HSE06 gives Cu₂B₂SSe₃ [No. 1] an energy relative to the C2 order with 50% unlike pairs of 3.537 meV/atom.